First-principles data

With PBEsol, we obtain for ZrWCoSi2 [I-4m2, #119] an electronic density of states near the Fermi level (within about 0.2 eV) of 0.859 states/eV per atom, a degree of spin polarisation around E_F of -31.36 %, an arithmetic mean of the Voigt and Reuss shear moduli of 53.03 GPa, a polycrystalline Young's modulus (Hill) of 145.7 GPa, a c11 of 230.4 GPa and a c12 of 175.3 GPa.

With r2SCAN, we obtain for Ba3GeO(100) [Pnma, #62] (15.1 Å thick film) a nearest-neighbor distance averaged over all atoms of 2.784 Å, a height difference between the highest and lowest nuclei in the film of 14.18 Å and a minimum atomic pair distance r_min of 2.517 Å.

Calculations on Ce substituting for Ta (CeTa) in AlB2-type TaB2 (12.5% Ce substitution) with r2SCAN+SOC yield an electronic density of states near the Fermi level (within about 0.4 eV) of 0.355 states/eV per atom.

Calculations on C substituting for O (CO) in NaPt3O4 [Pm-3n, #223] (1 in every 16 substituted) with HSE06 (remark: doubtful: it includes the strain energy of another functional's geometry) yield a substitution energy E_sub of 2.9 eV.

With r2SCAN, we obtain for Ga4Se3Te3(010) [Cm, #8] (8.1 Å thick film) an E_vac − E_CBM of 3.9 eV.

Calculations on MnCr2TaO8(010) [Cmmm, #65] (9.6 Å thick film) with HSE06 (remark: not the ground state) yield an electronic density of states near the Fermi level (within about 0.2 eV) of 0.060 states/eV per atom, a degree of spin polarisation around E_F of 100 % and a maximum local spin moment of 2.937 Bohr magnetons.

With WC, we obtain for Mn2Pd3Ag6 [C2/m, #12] a calculated energy gap of 0.0 eV.

With r2SCAN, we obtain for Ni substituting for Cu (NiCu) (site 2 of 2) in kesterite Cu2ZnGeS4 [I-4, #82] (25% Ni substitution) a total spin moment per cell of 1 Bohr magnetons and a maximum local spin moment of 0.846 Bohr magnetons.